Simulation summary

At the EAM (force field) level, intermetallic Mo₆CoAg (Pm-3, No. 200) (+1.6% biaxial strain in the (001) plane) shows an average volume per atom of 16 A^3/atom.
At the GGA-PBE level, SnC7 (P-43m) shows a mass density of 5.167 g cm⁻³, a mean nearest-neighbour (NN) spacing of 1.718 Å, an a of 4.024 Å and an average C-site bond length (4 nearest neighbors) of 1.723 Å.
According to GGA-PBEsol, Zr₂N (zirconium nitride) (P4₂/mnm, No. 136) has an E_form of -1.4 eV per atom.
According to MS2, a two-dimensional (2D) nanosheet of CrSSe has a calculated band gap of 0.0 eV.
According to LDA, SbVAs₂F₂ (P-6m2, No. 187) (-4.5% biaxial strain in the (0001) plane) has an electronic DOS in a window of about ±0.2 eV centered on the Fermi energy of 0.432 states/eV per atom.
According to rev-vdW-DF2, ordered In₀.₇₅Ga₀.₂₅Se₀.₅S₀.₅ (R3m, No. 160) has an average volume per atom of 27 A^3/atom.
According to GGA-PBE, CdAg₂SiSe₄ (Aem2, No. 39) has a configurational energy (I-4 ordering taken as zero) of 5.839 meV/atom.
According to r²SCAN, a two-dimensional (2D) nanosheet of GaTe (gallium telluride) (-1% biaxial strain in its plane) has a m_h* (harmonic average over directions) of 2.061 m_e, a strain energy of 2.082 meV/atom and an average in-plane stress (tensile positive) of -0.848 N/m.
At the GGA-PBEsol level, Sb₂TiFeO₆ (Pmm2, No. 25) (remark: not the ground state) shows a mass density of 5.659 g cm⁻³, a mean nearest-neighbour (NN) spacing of 1.923 Å, an a of 3.612 Å, a unit cell dimension b of 7.460 Å, a c of 4.827 Å and an average Ti-site bond length (5 nearest neighbors) of 1.911 Å.
At the PBE+D3(BJ) level, TaW₃Se₅Te₃ (Pm, No. 6) shows an average volume per atom of 22 A^3/atom.
At the HSE level, Sc₃C₂Br (P-3m1, No. 164) (on the lattice of Sc3C2Cl) shows a calculated minimum direct band gap of 1.282 eV.
At the GGA-PBE level, anatase TiO₂ shows a mass density of 3.777 g cm⁻³, a mean nearest-neighbour (NN) spacing of 1.948 Å, an a of 3.803 Å, a c of 9.712 Å and a shortest distance between titanium and a neighbouring atom of 1.948 Å. Measurements on it find a density of 3.84 g/cm³ (anatase, theoretical density) and a = 3.78, c = 9.52 Å (anatase).